removal of one oxygen atom from an isolated MoO₂I molecule to leave MoOI / PBE0-D3(BJ)//ωB97X-D3(BJ) (remark: not checked against measurements) / bond dissociation energy (BDE) at 0 K 6.02 eV
cubic SrTiO3 (Pm-3m), Si on Sr's site / HSE06 (remark: the perfect host is probably unstable at 0 K; the host's gap is unsure) / charge-state transition level (2+/0) referenced to the VBM 3.25 eV / charge-state transition level (2+/0) under the CBM 0.08 eV
formation of RhOCl(CO)₂ and N₂ from RhCl(CO)₂ and N₂O by gas-phase O-atom transfer / ωB97M-V//ωB97X-D3(BJ) (remark: this method missed its lab check on transition metals' reaction enthalpies) / molar reaction enthalpy Δ_rH at T = 298 K -66.6 kJ/mol / reaction Gibbs energy Δ_rG at 100 °C and 1 bar -70.1 kJ/mol / reaction Gibbs energy Δ_rG at 200 °C and 1 bar -71.2 kJ/mol / reaction Gibbs energy Δ_rG at 300 °C and 1 bar -72.4 kJ/mol / reaction Gibbs energy Δ_rG at 400 °C and 1 bar -73.6 kJ/mol
a Si dangling bond (backed by two N and one O) near the interface of Si2N2O on Si(001), 3.5 Å into the amorphous Si2N2O from interface 1, total charge 0, reaction: Si-H + HF → Si-F + H2 / HISS (remark: one path at one site in one model; the products have a lower arrangement; not checked against measurements) / final-state energy relative to the isolated neutral passivated site and gas-phase HF -0.38 eV
amorphous InGaZnO4, O atom (neighbours Ga at 1.85 Å (which has 4 O), In at 2.12 Å (5 O), In at 2.15 Å (5 O); 3.6 Å from the defect) at an O vacancy (charge 0; the missing O was bonded to 3 In and 1 Ga; nearest metals Ga at 1.4 Å, In at 1.9 Å, In at 2.2 Å, In at 2.6 Å and Ga at 3.4 Å) / LAK ΔSCF on r²SCAN geometries (remark: not checked against measurements; a learned potential made the glass) / O 1s XPS binding energy shift vs. the mean over O atoms in the defect-free film -0.14 eV
a-GaZnO (Ga:Zn = 1:2), H atom (neighbours Zn at 1.73 Å (which has 4 O), Zn at 1.92 Å (4 O); nearest O at 2.49 and 2.51 Å) with the most spin in its sphere at interstitial H (charge 0; as H on metal; nearest metals Zn at 1.7 Å, Zn at 1.9 Å, Zn at 2.9 Å, Zn at 3.0 Å and Ga at 3.1 Å) / r2SCAN (remark: a learned potential made the glass; this form is never the stable one in HSE06) / s-like net spin within the atom's PAW radius 0.173 electrons
monoclinic HfO2(010) between W(110) electrodes, Hf atom (bonded to 5 O at 2.03 to 2.49 Å and 1 W at 3.23 Å; 2.7 Å into the monoclinic HfO2(010) from the electrode's outer plane) in a stack / LAK ΔSCF on r²SCAN geometries (remark: atoms' shifts narrowly missed their lab check; one small model of the interface; a final state screened by an electron from the metal, up to 1 eV under the poorly screened one; the oxide's binding energies are probably too high) / Hf 4f chemical shift with respect to HfF₄ vapour (solid's binding energy from the Fermi level, vapour's from the vacuum level) -9.13 eV
Ca-doped tetragonal (P42/nmc) Hf₀.₅Zr₀.₅O₂ with Ca on 3.12% of cation sites and compensating vacancies on 1.56% of O sites, epitaxially strained to the (111) plane of the polar phase at 0% biaxial strain, in its own lowest-energy orientation, single Zr₁₆Hf₁₅CaO₆₃ SQS / r²SCAN+rVV10 (remark: this method missed its lab check; functionals disagree widely) / mean static dielectric constant at fixed strain 56.9 / static permittivity normal to the film at fixed strain, with its fourfold axis at about 55° to the film's normal 69.3 / smallest principal static relative permittivity, strain-clamped 19.4 / intermediate principal static dielectric constant at constant strain 59.2 / largest principal static dielectric constant at fixed strain 92.0
the gas-phase dissociation SiPhCl3⁺ → SiCl3⁺ + Ph / ωB97M-V//ωB97X-D3(BJ) (remark: not checked against measurements) / dissociation energy (T = 0 K) 2.95 eV
CuAl₂-type Zr₂Si(110), Zr termination, smooth bare surface, terminated with the top layer 0.87 Å above the next ((Si)) layer, (1×1) surface cell / PBEsol + Boltzmann transport (remark: the same calculation in r2SCAN missed its lab check on pure metals) / diffuse scattering fraction 1 - p (0 for specular scattering) 0.264 / current-direction-averaged slope of film resistivity versus inverse thickness per surface, thick-film limit 8.02 μΩ cm nm / surface-scattering contribution to the resistivity–thickness product per surface, thick-film limit, current along [001] 3.47 μΩ cm nm / surface-scattering contribution to the resistivity–thickness product per surface, thick-film limit, current along [11̄0] 12.55 μΩ cm nm / pre-relaxation diffuseness 1 - p of electron scattering (0 if perfectly specular) 0.216 / excess resistivity × film thickness per surface, thick-film limit, assuming completely diffuse surface scattering 30.36 μΩ cm nm
cyclopentadiene adsorbed on Ir(211) / rev-vdW-DF2 (remark: this method missed its lab check) / adsorption energy E_ads (negative = bound) -3.32 eV / formation energy relative to CH₄(g) and H₂(g) 2.68 eV
bare Cu(111), reaction Hf(NMe2)4 → Hf(NMe2)3* + NMe2* (Hf(NMe2)4 = tetrakis(dimethylamido)hafnium) at a full inhibitor layer of 3-hexyne (bound by hexyne → C6H9* + ½ H2; 2.7 per nm²), 1.48 nm² cell / rev-vdW-DF2//r²SCAN+rVV10 (remark: not checked against measurements) / reaction energy from the separated reactants to the adsorbed products 1.31 eV
AgMo6Te6 (C2/m), r2SCAN structure, axes b < c < a / PBEsol + Boltzmann transport with a constant mean free path (remark: not checked against measurements; without dispersion, so weakly bound layers or chains may lie too far apart) / transverse ordinary magnetoresistance Δρ/ρ_0 (three-axis mean, B × mean free path = 100 T·nm) 0.57 % / transverse ordinary magnetoresistance Δρ/ρ_0 (three-axis mean, B × mean free path = 1000 T·nm) 27 % / orbital Δρ/ρ (B ∥ I, three-axis average, Bℓ = 100 T nm) 0.34 % / orbital Δρ/ρ (B ∥ I, three-axis average, Bℓ = 1000 T nm) 13 %
gaseous Ru(CO)4(OH2), name: aquatetracarbonylruthenium / ωB97M-V without VV10//ωB97X-D3(BJ) (remark: not checked against measurements) / isotropic static electronic polarizability 15.9 Å3
an isolated pair of neutral Ni and Sn atoms, lowest electronic state found, the interaction energy over the bare nuclei's repulsion / scalar-relativistic r²SCAN (remark: not checked against measurements) / screening function at r = 2.2 Å -0.000260
polar orthorhombic Hf₀.₅Zr₀.₅O₂ (space group 29) with a cation-site Si fraction of 6.25%, no applied stress, one quasirandom Hf₁₅Zr₁₅Si₂O₆₄ supercell, single-domain homogeneous reversal by way of the T phase (P4_2/nmc) / r²SCAN+rVV10 (remark: not checked against measurements; the tetragonal structure is distorted) / end-point energy difference of the switching path (final minus initial) at fixed dopant arrangement 2.6 meV per formula unit / P_sp (half the switching charge along c) 41.7 μC/cm²